Compound & Theory & Remark & Valence band offset ΔEv (positive if lower in Cu₃VSe₄) [eV] & Conduction band offset ΔEc (positive if lower in Cu₃VSe₄) [eV] \\
\hline
R-3m RbPrSe2(0001) on P-43m Cu3VSe4(110), fit 2 & r2SCAN+rVV10 with HSE06 band edges & 4f levels left out & 0.00999 & 0.828 \\